Computed values

C dangling bond (backed by three Si) with added F near the interface of nitrided SiO2 on the polar faces of 4H-SiC, 1.0 Å into the 4H-SiC from interface 2, the C face, (000-1), of 4H-SiC against nitrided SiO2 | HISS (remark: one site in one model; the site was built around H, so may be tight; a lower structure may be missing; not checked against measurements) | reaction energy of defect passivation against molecular F2, with the Fermi level half the band gap above the 4H-SiC valence band edge (positive if endothermic, negative if exothermic): -2.92 eV | passivation reaction energy (negative if exothermic) from HF, releasing 1/2 H2 (Fermi level at mid-gap of 4H-SiC): 0.12 eV
cubic molybdenum (space group Im-3m, no. 229), Al diffusing by the vacancy mechanism, on the Mo sublattice, in a pair with one Mo vacancy | r2SCAN (remark: this method missed its lab check on differences between solutes) | intrinsic diffusion activation energy (equilibrium vacancies): 4.52 eV | activation energy for diffusion with a frozen-in vacancy concentration: 1.41 eV
Rh (space group Fm-3m), in shear on (111) along [1-10], other stresses relaxed | r2SCAN | shear-induced dilatation at 17.5% shear strain: 1.5 %
alpha-quartz silica, vanadium substituting for Si, spin-1 center in the -1 charge state, symmetry close to C2 | DD-PBE0 on HSE06 geometries | net spin magnetization summed over all O sites: 0.15 electrons | net spin magnetization summed over all Si sites: 0.01 electrons | net spin magnetization summed over all V sites: 1.83 electrons
TiSi2 (space group Fddd), randomly placed Ti vacancies, 11.9 per 100 lattice sites, or 36% of the Ti sites, atoms at rest, averaged over directions | LDA + Kubo-Greenwood on PBEsol geometries (remark: not checked against measurements) | ρ0: 130 uOhm cm | residual electrical resistivity normalized by defect concentration: 11 μΩ cm per % of sites
hexagonal gallium nitride, Ga self-interstitial (Ga_i), most stable configuration of each charge state | HSE06 (remark: not checked against measurements) | variation in defect formation energy with Fermi level at the top of the valence band, charge state +2, isotropic volume change of -1.5%: 337 meV | variation in defect formation energy with Fermi level at the top of the valence band, charge state +2, isotropic volume change of +1.5%: -327 meV | change in defect formation energy at +2% biaxial strain in the (001) plane for charge state +2, with the Fermi level at the VBM: -369 meV | change in defect formation energy at -1% strain under uniaxial stress along [100] for charge state +2, most favorable orientation, Fermi level at the VBM: 184 meV | change in defect formation energy at +1% strain under uniaxial stress along [100] for charge state +2, most favorable orientation, Fermi level at the VBM: -37 meV
Si(100)-(2×1), with one Cl on each dimer atom, one impact of a neutral 25 eV Ar atom, incident along the normal, on a line that passes 1.91 Å from Si 1.2 Å below the top and 0.14 Å from Si 2.5 Å below the top, slab at 0 K, at the moment of the greatest force on the projectile | r2SCAN molecular dynamics (remark: the slab is thin for this impact; one trajectory, not a mean) | depth of the projectile relative to the highest host atom (positive below, negative above): 1.11 angstrom
bare NiSi(010), in the setting Pnma, whose b is the shortest axis, surface Si atom (bonded to H, 4 Ni and Si; 0.1 Å below the adsorbate-free surface's top heavy atom) beside intact adsorbed SiH3Cl, coverage 0.89 per nm² | RPBE ΔSCF on r2SCAN+rVV10 geometries (remark: its lab check passed, but had no case like this; the thin slab distorts; the surface is metastable, as it has a lower form; partly dissociated, with a bond stretched by over 18%; at best metastable, as a reacted form is lower) | Si 2p3/2 BE (vs. EF, one-point calibration to experiment): 99.68 eV | Si 2p3/2 binding energy shift relative to the substrate peak: 0.00 eV
CHCCHCC adsorbate on the Al/Co-terminated CoAl(110) facet | rev-vdW-DF2 | net Bader charge of the adsorbate: -2.09 e | adsorption-induced work function change at a coverage of one adsorbate per 0.91 nm²: -0.41 eV | highest adsorbate normal-mode frequency (harmonic approximation): 3033 cm^-1
Ge-O bond breaking by HF2⁻(aq) in GeO2 modeled as a GeF3-OGe(OH)3 cluster, 3 additional explicit water molecules, 1 M etchant, associative mechanism | ωB97M-V/C-PCM//B3LYP-D4 (remark: this method missed its lab check) | free energy of the pre-reaction complex with respect to the isolated reactants at 25 °C: 18.9 kJ mol⁻¹ | relative free energy ΔG of the adduct IM1 at 25 °C (separated reactants taken as zero): -62.4 kJ mol⁻¹ | ΔG(separated reactants → transition state 2) for forming the Ge–O bond at 25 °C: -62.6 kJ mol⁻¹ | relative Gibbs energy of the adduct INT2 (25 °C, separated reactants as zero): -82.5 kJ mol⁻¹ | G(TS3) − G(separated reactants) at 25 °C for Ge–O bond breaking with 3 H transfers: -56.4 kJ mol⁻¹ | Gibbs free energy of the product complex relative to the separated reactants at 25 °C: -100.6 kJ mol⁻¹
cubic nickel monoaluminide (space group Pm-3m, no. 221), Ag substituting for Ni (Ag_Ni) | RPBE on r2SCAN geometries (remark: not checked against measurements) | solution energy of Ag relative to bulk Ag and bulk Ni: 1.68 eV
IrAl (space group Pm-3m), randomly placed interstitial O atoms, 6.1 per 100 lattice sites | r2SCAN on PBEsol geometries (remark: a cell changed shape, which a film might not allow; not fully relaxed) | DOS at EF: 0.21 states/(eV atom)
β-Si3N4(0001) with mixed NH2 (6.0 per nm²) and NH (6.0 per nm²) termination, reaction N-H* + SiH(NMe2)3 → N-SiH(NMe2)2* + HNMe2 (first ligand exchange), in-plane supercell area 1.50 nm² | ωB97M-V//r2SCAN+rVV10 (remark: r2SCAN+rVV10 missed its lab check on barriers) | activation energy from the adsorbed state: 1.58 eV | relative energy of the transition state (zero = separated reactants): 0.91 eV | Eb,rev referenced to the adsorbed products: 1.85 eV | max(Ej − Ei) over all states i and later states j of the reaction path, including the desorbed state: 1.58 eV
AlMe3 adsorbed on hydroxylated anatase TiO2(001), with 4.7 terminal OH per nm², adsorbed as the whole molecule, 0.78 per square nanometre | RPA+rSE@PBEsol//r2SCAN+rVV10 (remark: not checked against measurements; the real surface's reconstruction is left out; counts from the monomer, though the vapour can be largely dimers; at best metastable, as a reacted form is lower in r2SCAN+rVV10) | adsorption energy, defined as E(adsorbate/surface) − E(surface) − E(free adsorbate): -1.36 eV
monoclinic hafnium oxide (space group P21/c, no. 14), H-F pair (H_i–F_O), charge 0, on the O site with 3 Hf at 2.04 to 2.14 Å, atom: O with 4 Hf at 2.07 to 2.27 Å, 3.9 Å from the defect | PBEsol ΔSCF on r2SCAN geometries (remark: such values missed their lab check) | oxygen 1s core-electron binding energy minus its value at the same site in the defect-free lattice: 0.26 eV | O 1s BE shift referenced to the mean over O sites in the pristine host: 0.50 eV
the gas-phase reaction Ti(NMe2)4(CO) → Ti(NMe2)4 + CO | PBE0-D3(BJ) (remark: not checked against measurements; a ligand is only loosely held) | bond dissociation energy at 298 K (as an enthalpy): 10.8 kJ mol⁻¹ | reaction entropy ΔSr (298 K, 1 bar): 127 J/(mol K)
cubic tungsten (space group Im-3m, no. 229), randomly located oxygen interstitial defects (O_i), 3.0 for every 100 atomic sites of the perfect crystal | LDA on PBEsol geometries | DOS at EF: 0.48 states/(eV atom)
an adlayer of SiF on Ir(211), 1.09 nm² cell | optB88-vdW//rev-vdW-DF2 (remark: at best metastable in rev-vdW-DF2) | Ē_f per adsorbate (θ = 11.9 nm⁻², zero of energy: HF(g), SiH4(g), H2(g)): -2.71 eV
CHNH(a) → HCN(a) + H(a) on the Si-terminated (112) face of the tetragonal polymorph of WSi2 | r2SCAN+rVV10//rev-vdW-DF2 (remark: not checked against measurements; the surface itself rearranges) | reaction energy for separately adsorbed reactants and products: -0.37 eV
hexagonal pentatitanium trisilicide (space group P63/mcm, no. 193), Si-rich by 0.2 at.% | r2SCAN + transition-state theory with r2SCAN vibrations (remark: this method missed its lab check on diffusion in compounds; a lower path may exist) | Ea(Df.u., ∥ c, 300 °C) for net transport of whole formula units, non-tracer: 3.40 eV | lg(D∥c/(cm²/s)) for net, non-tracer transport of complete formula units, T = 100 °C: -47.8 | lg(D∥c/(cm²/s)) for net, non-tracer transport of complete formula units, T = 300 °C: -31.8 | lg(D∥c/(cm²/s)) for net, non-tracer transport of complete formula units, T = 400 °C: -27.3 | c-axis Arrhenius prefactor of the net-transport diffusivity of formula units, non-tracer: 0.01 cm²/s | pressure-derived activation volume Va of the formula-unit mass-transport diffusivity (non-tracer), along [001]: 0.81 atomic volumes
cubic aluminum (space group Fm-3m, no. 225), Ge on a lattice site (Ge_Al) | PBEsol (remark: this method missed its lab check) | ΔEf at a hydrostatic volume change ΔV/V0 = -1.5%: 14 meV | ΔEf at a hydrostatic volume change ΔV/V0 = +1.5%: -14 meV | change in defect formation energy at -2% biaxial strain in the (111) plane: 20 meV | change in defect formation energy at +2% biaxial strain in the (111) plane: -20 meV | change in defect formation energy at -1% strain under uniaxial stress along [100]: 3 meV | change in defect formation energy at +1% strain under uniaxial stress along [100]: -2 meV
amorphous In-Ga-Zn-O (In:Ga:Zn = 1:1:4), In atom (with a share of the trapped electrons; neighbours O at 2.17, 2.20, 2.23, 2.27 and 2.57 Å; nearest metal Ga at 2.82 Å; 1.77 Å from the defect) at an O vacancy (charge 0; the missing O was bonded to 1 In, 1 Ga and 1 Zn; nearest metals Ga at 1.4 Å, In at 1.8 Å, Zn at 2.5 Å, In at 3.5 Å and In at 3.5 Å) | HSE06 ΔSCF on r2SCAN geometries (remark: not checked against measurements; a learned potential made the glass) | In 3d binding energy relative to the average for indium in the defect-free film: -0.32 eV
an isolated pair of neutral Fe and I atoms, lowest electronic state found, head-on collision, by centre-of-mass energy | scalar-relativistic r2SCAN (remark: not checked against measurements) | distance of closest approach r0 at E = 1 eV: 1.844 angstrom | distance of closest approach r0 at E = 3 eV: 1.762 angstrom | distance of closest approach r0 at E = 10 eV: 1.595 angstrom | distance of closest approach r0 at E = 30 eV: 1.380 angstrom | distance of closest approach r0 at E = 100 eV: 1.106 angstrom | distance of closest approach r0 at E = 300 eV: 0.866 angstrom
cubic rhodium silicide (space group P213, no. 198), free-standing [100] nanowire (d = 1.15 nm), 38 atoms per unit cell, composition Rh19Si19 | r2SCAN (remark: not checked against measurements) | energy ΔE above the bulk crystalline phase (T = 0 K): 0.496 eV/atom | effective surface energy γ_eff at 0 K (excess energy per nominal area): 1.78 J/m2